{"formula": "Al2SbAs", "sg": "P-4m2", "xc": "PBE", "elastic constant C13 [GPa]": 41.43, "elastic constant C33 [GPa]": 88.37, "elastic constant C44 [GPa]": 42.25, "Poisson's ratio ν_H in the Hill approximation": 0.254, "hardness (Vickers, empirical estimate) [GPa]": 5.065, "isotropic aggregate V_P [km s⁻¹]": 5.114}
{"formula": "YTe", "sg": "P-6m2", "xc": "PBE", "elastic constant C13 [GPa]": 42.44, "elastic constant C33 [GPa]": 129.5, "elastic constant C44 [GPa]": 53.75}
{"formula": "tetragonal Ag1 Zn1", "sg": "P4/mmm", "xc": "LDA", "elastic constant C13 [GPa]": 127.3, "elastic constant C33 [GPa]": 148.9, "elastic constant C44 [GPa]": 69.30, "Poisson's ratio ν_H in the Hill approximation": 0.413}
{"formula": "tetragonal C2 V1 Zr1", "sg": "P4/mmm", "xc": "PBEsol", "elastic constant C13 [GPa]": 106.6, "elastic constant C33 [GPa]": 580.6, "elastic constant C44 [GPa]": 164.5, "Poisson's ratio ν_H in the Hill approximation": 0.214, "isotropic aggregate V_P [km s⁻¹]": 8.883, "polycrystalline shear wave velocity [km s⁻¹]": 5.361}